At the r²SCAN level, the (112̄0) facet of 6R-calcium disilicide (3.8 Å film) shows a density of states within about 0.2 eV of the Fermi level of 0.441 states/eV per atom.

According to PW91, NiW [P4/mmm] has a density of states within about 0.2 eV of the Fermi level of 0.957 states/eV per atom.

At the PBEsol level, the (112̄0) facet of CuNiFe [P3m1] (3.7 Å film) shows a density of states within about 0.2 eV of the Fermi level of 0.803 states/eV per atom, a spin polarisation near the Fermi level of -53.55 % and a largest spin moment on one atom of 2.823 μB.

According to PBE, the (1 0 0) facet of MoTi₃N₂ [Imm2] (6.3 Å film) has a density of states within about 0.2 eV of the Fermi level of 0.791 states/eV per atom.

According to PBE, the (1 1 0) facet of AuCd-type IrMo (10.6 Å film) has a density of states within about 0.2 eV of the Fermi level of 0.897 states/eV per atom.

At the PBE level, the (1 1 0) facet of Al₂NiRh [P4/mmm] (4.2 Å film) shows a density of states within about 0.2 eV of the Fermi level of 0.571 states/eV per atom.

According to PBE, the (0 0 1) facet of rutile vanadium dioxide (4.3 Å film) has a density of states within about 0.2 eV of the Fermi level of 0.353 states/eV per atom, a spin polarisation near the Fermi level of 98.71 % and a largest spin moment on one atom of 0.824 μB.

According to PBEsol, the (101̄0) facet of CuNiSb₂ [P3̄m1] (10.5 Å film) has a density of states within about 0.2 eV of the Fermi level of 0.476 states/eV per atom.

At the WC level, MoNb [Cmmm] shows a density of states within about 0.2 eV of the Fermi level of 0.627 states/eV per atom and a mean Fermi velocity of 7.506 10⁵ m/s.

According to RPBE+D3, the (1 1 0) facet of AlCu [P4/mmm] (6.2 Å film) has a density of states within about 0.2 eV of the Fermi level of 0.418 states/eV per atom.

At the PBEsol level, the (010) surface of TaWSi4 [Cmmm] (4.0 Å film) shows a density of states within about 0.2 eV of the Fermi level of 1.010 states/eV per atom.

At the r²SCAN level, the (112̄0) facet of δ-tungsten mononitride (5.7 Å film) shows a density of states within about 0.2 eV of the Fermi level of 0.226 states/eV per atom.